Simulation summary

## HF on Ru(0001) with 11.8 preadsorbed F atoms per nm², 1.02 nm² surface supercell
r2SCAN+rVV10//rev-vdW-DF2 results
remark: the same calculation in rev-vdW-DF2 missed its lab check on clean surfaces; an adsorbed state may be short-lived; it binds differently on the clean surface
ΔE_ads relative to the clean surface (positive = weaker adsorption): -0.40 eV